Crystal  System  Method  Remark  Result
amorphous SiO$_{2}$ with 4.1 OH/nm²  reaction O-[C4H12NSi]* + Hf(MeCp)2Me2 → O-Hf(MeCp)2Me* + [C4H12NSi]Me (Hf(MeCp)2Me2 = dimethylbis(methylcyclopentadienyl)hafnium) at a full inhibitor layer of bis(dimethylamino)dimethylsilane (bound by SiMe2(NMe2)2 + H* → SiC4H12N* + C2H7N; 2.1 per nm²), less one molecule per cell,, 1.45 nm² surface unit cell  optB88-vdW//r2SCAN+rVV10  not checked against measurements; a higher saddle may lie on the way; from a constrained structure, not a true saddle; one patch of a glass that a learned potential made; the reference layer relaxed to a lower form; the slab has a lower form; the true top may be higher  saddle-point energy relative to the isolated reactants 1.65 eV; ΔE‡ (from the adsorbed state) 2.88 eV
pristine Mo(110)  reaction [C4H7O]* + MoCl5 → Cl* + [C4H7O]MoCl4* at a full inhibitor layer of butanal (bound by butanal → C4H7O* + ½ H2; 5.9 per nm²), less one molecule per cell,, 1.54 nm² surface unit cell  optB88-vdW//r2SCAN+rVV10  not checked against measurements; from a constrained structure, not a true saddle; the top may be a constrained point on the way into the layer  saddle-point energy relative to the isolated reactants -1.36 eV
non-crystalline Si$_{3}$N$_{4}$ with 4.3 surface NH$_{2}$ and 4.3 surface NH per square nanometer  reaction N-H* + HfCp(NMe2)3 → N-Hf(C5H5)(NMe2)2* + HNMe2 (HfCp(NMe2)3 = (cyclopentadienyl)tris(dimethylamido)hafnium) at a full inhibitor layer of pivalic acid (bound by tBuCOOH + NH2* → C5H9O2* + NH3; 3.4 per nm²), 1.16 nm² surface unit cell  HSE06-D3(BJ)//r2SCAN+rVV10  not checked against measurements; from a constrained structure, not a true saddle; its edge-sharing tetrahedra may be unusually reactive; one patch of a glass that a learned potential made; the slab has a lower form  saddle-point energy relative to the isolated reactants 9.74 eV; ΔE‡ (from the adsorbed state) 10.49 eV; increase in TS energy caused by the inhibitor, relative to the uninhibited surface, each at its best site 10.33 eV
pristine TiN(100)  reaction WCl5 → WCl4* + Cl* at a full inhibitor layer of acetylacetone (enol) (bound by Hacac → C5H7O2* + ½ H2; 3.4 per nm²), less one molecule per cell,, 1.78 nm² surface unit cell  r2SCAN+rVV10  not checked against measurements; from a constrained structure, not a true saddle  saddle-point energy relative to the isolated reactants -2.78 eV; ΔE‡ (from the adsorbed state) 0.00 eV; increase in TS energy caused by the inhibitor, relative to the uninhibited surface, each at its best site 2.11 eV
porous organosilicate glass (SiCOH) with two methyl groups to three Si (modelled as Si27C18O45H54)  reaction Si-CH3 + HF → Si-F + CH4 of one molecule with one Si-CH3 bond, at one 1.84 Å bond picked for a low transition state, with the attacked Si bonded to O at 1.62, O at 1.62, O at 1.63 and C at 1.84 Å, and the leaving C to H at 1.09, H at 1.10, H at 1.10 and Si at 1.84 Å at angles of 110°, 111° and 111° to the bond  r2SCAN on r2SCAN+rVV10 geometries  barely checked against measurements; the glass is a bond-switching model; probably about 0.2 eV too low, to judge by coupled cluster on molecules  reaction barrier measured from the free molecule and the empty glass 1.36 eV; transition-state energy above the molecule's lowest state beside the bond 1.72 eV
a-ZrSiO$_{4}$  reaction Si-O + H2O → Si-OH + H-O of one molecule with one Si-O bond, one bond selected for low product energy, r = 1.62 Å, CN(attacked Si) = 4 O, CN(leaving O) = 1 Si + 2 Zr, angles to the bond at the leaving atom 90° and 171°  r2SCAN on r2SCAN+rVV10 geometries  barely checked against measurements; a learned potential made the glass; other bonds change too; probably about 0.2 eV too low, to judge by coupled cluster on molecules; the search is unsure in glasses with a metal; the attacked bond doesn't fully break; a higher saddle may lie on the way  reaction barrier measured from the free molecule and the empty glass 0.42 eV
amorphous HfO$_{2}$ with 6.7 OH/nm²  reaction O-H* + MoOF4 → O-MoF4(OH)*, 1.19 nm² surface unit cell  HSE06-D3(BJ)//r2SCAN+rVV10  r2SCAN+rVV10 missed its lab check on barriers; a higher saddle may lie on the way; one patch of a glass that a learned potential made; other bonds change too; the saddle may be that of another motion  saddle-point energy relative to the isolated reactants -0.91 eV
H-containing amorphous SiOCN (11 at.% H, simulated as Si$_{40}$O$_{40}$N$_{18}$C$_{10}$H$_{14}$)  reaction Si-N + NH3 → Si-NH2 + H-N of one molecule with one Si-N bond, minimum from a search over such bonds  rev-vdW-DF2 on r2SCAN+rVV10 geometries  barely checked against measurements; the glass is a bond-switching model; probably about 0.2 eV too low, to judge by coupled cluster on molecules  reaction barrier measured from the free molecule and the empty glass 0.48 eV
pristine W(110)  reaction [C2H3O2]* + Mo(NtBu)2(NMe2)2 → NMe2* + [C2H3O2]Mo(NtBu)2(NMe2)* (Mo(NtBu)2(NMe2)2 = bis(tert-butylimido)bis(dimethylamido)molybdenum) at a full inhibitor layer of acetic acid (bound by AcOH → C2H3O2* + ½ H2; 7.4 per nm²), less one molecule per cell,, 1.48 nm² surface unit cell  rev-vdW-DF2//r2SCAN+rVV10  not checked against measurements; from a constrained structure, not a true saddle  saddle-point energy relative to the isolated reactants 4.76 eV; ΔE‡ (from the adsorbed state) 5.26 eV
pristine Cu(111)  reaction Hf(NMe2)4 → Hf(NMe2)3* + NMe2* (Hf(NMe2)4 = tetrakis(dimethylamido)hafnium) at a full inhibitor layer of ethanethiol (bound by EtSH → C2H5S* + ½ H2; 6.1 per nm²), less one molecule per cell,, 1.48 nm² surface unit cell  optB88-vdW//r2SCAN+rVV10  not checked against measurements; from a constrained structure, not a true saddle  saddle-point energy relative to the isolated reactants 1.79 eV; ΔE‡ (from the adsorbed state) 2.74 eV
pristine Ru(0001)  reaction Ru(tmm)(CO)3 → Ru(tmm)(CO)2* + CO* (Ru(tmm)(CO)3 = tricarbonyl(trimethylenemethane)ruthenium) at a full inhibitor layer of HCOOH (bound by HCOOH → CHO2* + ½ H2; 7.6 per nm²), 1.57 nm² surface unit cell  rev-vdW-DF2//r2SCAN+rVV10  not checked against measurements; the inhibitors move aside, over an unknown barrier  saddle-point energy relative to the isolated reactants 1.84 eV; ΔE‡ (from the adsorbed state) 2.34 eV; increase in TS energy caused by the inhibitor, relative to the uninhibited surface, each at its best site 5.17 eV; ΔE$_{r}$ for forming the adsorbed products from the non-interacting reactants 0.28 eV
amorphous Al$_{2}$O$_{3}$ with 7.2 OH/nm²  reaction O-[C3H7Cl2Si]* + MoCl5 → O-MoCl4* + [C3H7Cl2Si]Cl at a full inhibitor layer of trichloro(propyl)silane (bound by Si(nPr)Cl3 + H* → SiC3H7Cl2* + HCl; 2.7 per nm²), less one molecule per cell,, 1.11 nm² surface unit cell  r2SCAN+rVV10  not checked against measurements; an unconfirmed saddle; one patch of a glass that a learned potential made; the slab has a lower form  saddle-point energy relative to the isolated reactants 0.27 eV; ΔE‡ (from the adsorbed state) 1.64 eV
amorphous WO$_{3}$ with an OH density of 4.1 nm⁻², as a model of native W oxide  reaction MoCl5 → MoCl4* + Cl* at a full inhibitor layer of butylphosphonic acid (bound by BuPO3H2 + OH* → PC4H10O3* + H2O; 1.4 per nm²), less one molecule per cell,, 1.46 nm² surface unit cell  rev-vdW-DF2//r2SCAN+rVV10  not checked against measurements; an unconfirmed saddle; one patch of a glass that a learned potential made  saddle-point energy relative to the isolated reactants -0.77 eV; ΔE‡ (from the adsorbed state) 0.02 eV; increase in TS energy caused by the inhibitor, relative to the uninhibited surface, each at its best site -0.22 eV
amorphous As2Se3  reaction As-As + H2O → As-OH + H-As of one molecule with one As-As bond, at one 2.52 Å bond picked for a low transition state, with the attacked As bonded to 2 Se and 1 As, and the leaving As to 2 Se and 1 As at angles of 86° and 96° to the bond  r2SCAN on r2SCAN+rVV10 geometries  barely checked against measurements; a learned potential made the glass; other bonds change too; probably about 0.2 eV too low, to judge by coupled cluster on molecules; the highest of 2 saddles; includes a lasting rearrangement of the glass  reaction barrier measured from the free molecule and the empty glass 1.41 eV
amorphous TiO$_{2}$ with 4.1 OH/nm²  reaction MoCl5 → MoCl4* + Cl* at a full inhibitor layer of acetic acid (bound by AcOH + OH* → C2H3O2* + H2O; 4.1 per nm²), less one molecule per cell,, 1.46 nm² surface unit cell  optB88-vdW//r2SCAN+rVV10  not checked against measurements; one patch of a glass that a learned potential made  saddle-point energy relative to the isolated reactants -0.50 eV; ΔE‡ (from the adsorbed state) 0.75 eV; increase in TS energy caused by the inhibitor, relative to the uninhibited surface, each at its best site 0.80 eV; ΔE$_{r}$ for forming the adsorbed products from the non-interacting reactants -0.81 eV